Simulation summary

According to transition-state theory on r2SCAN+rVV10, a single C adatom on the Ru(0001) surface (remark: this method missed its lab check on barriers; the program warned about an electronic state) has an adatom hop rate per path along the easy diffusion direction at 25 °C of 0.45 s⁻¹, an adatom hop rate per path along the easy diffusion direction at 100 °C of 220 s⁻¹, an adatom hop rate per path along the easy diffusion direction at 250 °C of 260000 s⁻¹ and an adatom hop rate per path along the easy diffusion direction at 400 °C of 1.3e+07 s⁻¹.
At the transition-state theory on r2SCAN+rVV10 level, a single Ru adatom on Al-substituted Mo(110) (Al in 1/4 of the top layer) (remark: not checked against measurements; the added element's arrangement is assumed) shows an adatom hop rate per path along the easy diffusion direction at 25 °C of 0.00013 s⁻¹, an adatom hop rate per path along the easy diffusion direction at 100 °C of 0.23 s⁻¹, an adatom hop rate per path along the easy diffusion direction at 250 °C of 1100 s⁻¹ and an adatom hop rate per path along the easy diffusion direction at 400 °C of 120000 s⁻¹.
According to transition-state theory on PBEsol with r2SCAN+rVV10's prefactor, a single Ru adatom on Zr-substituted Cu(111) (Zr in 1/4 of the top layer) (remark: not checked against measurements; the adatom is metastable, as it's lower once it enters or rearranges the surface; the added element's arrangement is assumed) has an adatom hop rate per path along the easy diffusion direction at 25 °C of 4.2e+06 s⁻¹, an adatom hop rate per path along the easy diffusion direction at 100 °C of 5.8e+07 s⁻¹, an adatom hop rate per path along the easy diffusion direction at 250 °C of 1.2e+09 s⁻¹ and an adatom hop rate per path along the easy diffusion direction at 400 °C of 6.2e+09 s⁻¹.
At the transition-state theory on PBEsol with r2SCAN+rVV10's prefactor level, a single H adatom on the W(110) surface (remark: the same calculation in r2SCAN+rVV10 missed its lab check on barriers; only a scale, as the barrier is under 3 kT) shows an adatom hop rate per path along the easy diffusion direction at 100 °C of 7.3e+11 s⁻¹, an adatom hop rate per path along the easy diffusion direction at 250 °C of 1.7e+12 s⁻¹ and an adatom hop rate per path along the easy diffusion direction at 400 °C of 2.9e+12 s⁻¹.